Simulation summary

Pt2Ta2HfS10 in No. 2 / r²SCAN+D3(BJ)+SOC / density of states within about 0.4 eV of the Fermi level: 0.288 states/eV per atom
CoNb4Ta4 in No. 139 / DFT-r2SCAN / density of states within about 0.4 eV of the Fermi level: 0.969 states/eV per atom / energy of mixing from Ta8Co and Nb8Co in the I4/mmm structure: 25.37 meV/atom
Si5C in P-3m1 / GFN1-xTB (tight binding) / density of states within about 0.4 eV of the Fermi level: 0.086 states/eV per atom
CoRhLaAs2 in No. 129, Ga incorporated on the As sublattice (5-fold site), 25% Ga / WC / density of states within about 0.4 eV of the Fermi level: 0.569 states/eV per atom
Nb6TiHf in No. 65, vanadium incorporated on the Nb sublattice (next to 2 Hf, 10 Nb and 2 Ti), 1 in 24 / DFT-HSE06 / density of states within about 0.4 eV of the Fermi level: 1.214 states/eV per atom
YLa4Mg3 in No. 123, Sr incorporated on the Y sublattice, 1 in 4 / DFT-PBEsol / density of states within about 0.4 eV of the Fermi level: 1.179 states/eV per atom
CuAuRh2Mg4 in No. 166, neutral Rh-on-Cu antisite, 32-atom cell / HSEsol / density of states within about 0.4 eV of the Fermi level: 0.258 states/eV per atom
Co4Fe in No. 187, Pd incorporated on the Co sublattice (site 1 of 5), 12.5% Pd / optPBE-vdW / density of states within about 0.4 eV of the Fermi level: 1.230 states/eV per atom / spin polarisation near the Fermi level: -33.75 % / net spin moment of the cell: 16.09 μB / largest spin moment on one atom: 2.532 μB
In6Zr5Mg in No. 2, Hf incorporated on the Zr sublattice (next to 8 In, 1 Mg and 3 Zr), 1 in 10 / DFT-r2SCAN / density of states within about 0.4 eV of the Fermi level: 0.542 states/eV per atom
NiPt5Ge3 in No. 8, neutral Pt-on-Ge antisite (next to 1 Ni and 8 Pt), 27-atom cell / DFT-HSE06 / density of states within about 0.4 eV of the Fermi level: 0.309 states/eV per atom
Mo2Ru5 in R-3m, Au substituting for Ru (site 3 of 3), 20% Au / DFT (LDA) / density of states within about 0.4 eV of the Fermi level: 0.956 states/eV per atom
Cu2Ag3 in No. 123, Cd incorporated on the Ag sublattice (next to 12 Ag), 1 in 24 / DFT-PBEsol / density of states within about 0.4 eV of the Fermi level: 0.280 states/eV per atom
Zn2Ag2CaBa in No. 12 / HSE12s / density of states within about 0.4 eV of the Fermi level: 0.568 states/eV per atom
V2ScB6 in No. 191, neutral Sc-on-vanadium antisite, 27-atom cell / DFT (LDA) / density of states within about 0.4 eV of the Fermi level: 0.250 states/eV per atom
Hf3SnSe6Te2, sheet / DFT-PBEsol / density of states within about 0.4 eV of the Fermi level: 0.205 states/eV per atom
HfTi2VSi8 in P1, neutral V-on-Si antisite (next to 2 Hf, 2 Si and 4 Ti), 36-atom cell / DFT-PBEsol / density of states within about 0.4 eV of the Fermi level: 0.438 states/eV per atom
Al3Fe2Si in No. 227, Sn incorporated on the Fe sublattice, 1 in 8 / DFT-r2SCAN / density of states within about 0.4 eV of the Fermi level: 0.464 states/eV per atom
SrNi12B6 in R-3m, Au substituting for Ni (3-fold site), 4.17% Au / DFT-HSE06 / density of states within about 0.4 eV of the Fermi level: 0.320 states/eV per atom
BaLa2Mn2O7 in I4/mmm / DFT-HSE06 / density of states within about 0.4 eV of the Fermi level: 0.064 states/eV per atom / spin polarisation near the Fermi level: 100 % / largest spin moment on one atom: 3.675 μB
TiZr3Hf2N6 in No. 12, vanadium incorporated on the Hf sublattice, 1 in 6 / r²SCAN+rVV10 / density of states within about 0.4 eV of the Fermi level: 0.350 states/eV per atom / spin polarisation near the Fermi level: -3.43 % / largest spin moment on one atom: 1.791 μB
BaLaTi2O6 in P4/mmm / HISS / density of states within about 0.4 eV of the Fermi level: 0.227 states/eV per atom
PtY2 in No. 62, (001) surface plane, 4.4 Å film / DFT-HSE06 / density of states within about 0.4 eV of the Fermi level: 0.588 states/eV per atom
Ag5IrSc6 in No. 12, neutral Sc-on-Ag antisite (site 2 of 3), 36-atom cell / r²SCAN+rVV10 / density of states within about 0.4 eV of the Fermi level: 0.831 states/eV per atom
Zr2PtAu3 in P4mm / DFT-PBEsol / density of states within about 0.4 eV of the Fermi level: 0.401 states/eV per atom